trigonal SrMnF$_6$ (P-31c, No. 163) was studied in r²SCAN+U, where its max. atomic-sphere spin moment m$_s$ equals 2.50 Bohr magnetons, its average spin splitting in the highest 1 eV of occupied states equals 0.006 eV, its average spin splitting in the lowest 1 eV of unoccupied states equals 0.002 eV and its stabilization energy of the best altermagnetic state over the best competing magnetic state equals 0.0 meV per magnetic atom.
trigonal Li$_2$HfN$_2$ (P-3m1, No. 164) was studied in DFT (r2SCAN), where its theoretical SOC-corrected minimum direct gap equals 3.05 eV.